{"compound": "Ni2CuAl5", "space_group": "Pm", "method": "BEEF-vdW", "energy of formation [eV per atom]": -0.31}
{"compound": "TiNbMoSi", "space_group": "P4mm", "method": "HSE06", "energy of formation [eV per atom]": -0.43}
{"compound": "Rb2CuAuO4", "space_group": "Amm2", "method": "r2SCAN", "energy of formation [eV per atom]": -1.00}
{"compound": "WPtCu", "space_group": "P4/nmm", "method": "PBEsol", "energy of formation [eV per atom]": -0.16}
{"compound": "AlBNP", "space_group": "Pmc2_1", "method": "vdW-DF2", "energy of formation [eV per atom]": -0.63}
{"compound": "MgLa2", "space_group": "Cmcm", "method": "optB86b-vdW", "remark": "doubtful: it includes the strain energy of another functional's geometry", "energy of formation [eV per atom]": -0.05}
{"compound": "TiAg5", "space_group": "P4/mmm", "method": "MACE-MPA-0 (machine-learned potential)", "energy of formation [eV per atom]": 0.02}
{"compound": "Ga4Te5Se", "space_group": "P1", "method": "HSE06", "energy of formation [eV per atom]": -0.47}
{"compound": "K2TiWN4", "space_group": "I-4", "method": "HSE06", "energy of formation [eV per atom]": -0.83}
{"compound": "BaAuGa2Al", "space_group": "I-4m2", "method": "PBEsol", "energy of formation [eV per atom]": -0.50}
{"compound": "Ba2Sn", "space_group": "I4/mmm", "method": "r2SCAN", "remark": "doubtful: it relaxed to a cell whose proportions differ from the given one's by over 8%", "energy of formation [eV per atom]": -0.53}
{"compound": "Ti2PdAu", "space_group": "Fm-3m", "method": "HSE06", "energy of formation [eV per atom]": -0.35}
{"compound": "Ga3AlAs2Sb2", "space_group": "P3m1", "method": "r2SCAN+SOC", "energy of formation [eV per atom]": -0.34}
{"compound": "Ga3AlAs2P2", "space_group": "Cmm2", "method": "PET-OMAD-S (machine-learned potential)", "energy of formation [eV per atom]": -0.38}
{"compound": "ZnTiGa2", "space_group": "P4/mmm", "method": "MS2", "energy of formation [eV per atom]": -0.45}
{"compound": "LuSbO4", "space_group": "I41/a", "method": "r2SCAN+D3(BJ)", "energy of formation [eV per atom]": -2.60}
{"compound": "Ba2CuAg", "space_group": "R3m", "method": "LDA", "energy of formation [eV per atom]": -0.11}
{"compound": "AgCu2Ti", "space_group": "I-4m2", "method": "r2SCAN", "energy of formation [eV per atom]": 0.08}
{"compound": "Li2HfZn2In", "space_group": "I4/mmm", "method": "r2SCAN+SOC", "energy of formation [eV per atom]": -0.19}
{"compound": "Ca2CdO3", "space_group": "Immm", "method": "HSE06", "remark": "doubtful: it includes the strain energy of another functional's geometry", "energy of formation [eV per atom]": -2.08}
{"compound": "Ba3ZnO", "space_group": "Pm-3m", "method": "rMS-RPBEl", "energy of formation [eV per atom]": -0.95}
{"compound": "Sr2Pt2In", "space_group": "Immm", "method": "r2SCAN", "energy of formation [eV per atom]": -0.88}
{"compound": "HfPtPd2", "space_group": "I4/mmm", "method": "SOGGA", "energy of formation [eV per atom]": -0.90}
{"compound": "Ba2AlTaO6", "space_group": "Fm-3m", "method": "r2SCAN", "energy of formation [eV per atom]": -3.30}
{"compound": "HfZrSSe2Te", "space_group": "P1", "method": "vdW-DF3-opt2", "energy of formation [eV per atom]": -1.32}
{"compound": "NbMo3CN", "space_group": "Imm2", "method": "HSE06", "remark": "doubtful: it includes the strain energy of another functional's geometry", "energy of formation [eV per atom]": -0.36}
{"compound": "InAl3AsSb3", "space_group": "Cm", "method": "PBEsol+D3(BJ)", "remark": "doubtful: it includes the strain energy of another functional's geometry", "energy of formation [eV per atom]": -0.07}
{"compound": "ZnPd2In", "space_group": "Fm-3m", "method": "r2SCAN-L", "energy of formation [eV per atom]": -0.50}
{"compound": "TaW2Ti2", "space_group": "I4/mmm", "method": "PBEsol+SOC", "remark": "doubtful: it includes the strain energy of another functional's geometry", "energy of formation [eV per atom]": 0.02}
{"compound": "TaW3Ni2", "space_group": "Fmm2", "method": "BEEF-vdW", "energy of formation [eV per atom]": 0.03}
{"compound": "SrPbSe2", "space_group": "R-3m", "method": "PET-OMat-S (machine-learned potential)", "energy of formation [eV per atom]": -1.30}
{"compound": "Y2S2Se", "space_group": "Immm", "method": "PBEsol", "energy of formation [eV per atom]": -2.07}